{"formula": "FeGa4In", "sg": "#140", "xc": "PET-OMat-S (machine-learned potential)", "G_Hill [GPa]": 34.75, "Young's modulus (Voigt–Reuss–Hill average) [GPa]": 90.53, "elastic stiffness coefficient c11 [GPa]": 138.9, "elastic stiffness coefficient c12 [GPa]": 36.05, "elastic stiffness coefficient c13 [GPa]": 52.27, "elastic stiffness coefficient c33 [GPa]": 129.2}